lanthanum scandium nitride LaSc5N6 in P-3m1
functional: optB88-vdW
D(E) averaged from about 0.4 eV below to about 0.4 eV above EF: 0.079 states/eV per atom

Cr2W in Fmmm
functional: GGA-PBEsol
D(E) averaged from about 0.4 eV below to about 0.4 eV above EF: 0.724 states/eV per atom
frequency of the highest optical mode at Γ in the computed cell: 347.4 cm^-1

purple plague (AuAl2) in Fm-3m
functional: LDA
D(E) averaged from about 0.4 eV below to about 0.4 eV above EF: 0.333 states/eV per atom

V-Cr compound VCr in C2/c
functional: r²SCAN
D(E) averaged from about 0.4 eV below to about 0.4 eV above EF: 0.837 states/eV per atom